DFT results

| crystal | symmetry | system | theory | remark | result |
|---|---|---|---|---|---|
| Sc2Sn3Bi | I41/amd | neutral scandium self-interstitial, 24 atoms per supercell | HSE06 | - | electronic DOS in a window of about ±0.4 eV centered on the Fermi energy 0.399 states/eV per atom |
| ScHfCu | - | slab model of the (100) surface, ca. 8 Å thick, outermost copper exchanged for lithium | PBEsol | - | avg. NN distance rNN 2.800 Å; thickness t measured between outermost atomic centres 7.651 Å; shortest interatomic distance between a substituted site and the remainder of the film 3.104 Å |
| TiCo3 | I4/mmm | (100) surface, film 7.1 angstroms in thickness | r2SCAN | doubtful: it includes the strain energy of another functional's geometry | surface energy γ 2.40 J/m² |
| Mn2CoSn | F-43m | - | PBEsol+DMFT | - | largest local d moment surviving at long times in the paramagnet 3.099 μ_B; maximum instantaneous local moment of a d shell 3.348 μ_B |
| K2TaNbO6 | Imm2 | substitutional sodium impurity at the potassium site, on 1 of 8 sublattice sites | r2SCAN | - | lattice parameter a 5.662 Å; lattice parameter b 7.957 Å; c-axis lattice parameter 5.676 Å; average of the 12 shortest interatomic distances from the doping site 2.816 Å; ΔV_atom/V_atom -0.478 % |
| TlMo2O2Cl7 | Pmmn | neutral Cl vacancy (site 1 of 3), 24-atom cell, from the pure elements | rev-vdW-DF2 | - | energy of formation 2.15 eV |
| ZrPdIn5 | P4/mmm | neutral palladium vacancy defect, pure-element reservoirs, 28-atom supercell | r2SCAN | - | energy of formation 1.41 eV |
| SrPdBi2O6 | R3 | substitutional barium impurity at the strontium site, on 1 of 4 sublattice sites | r2SCAN | - | average of the 6 shortest interatomic distances from the doping site 2.739 Å |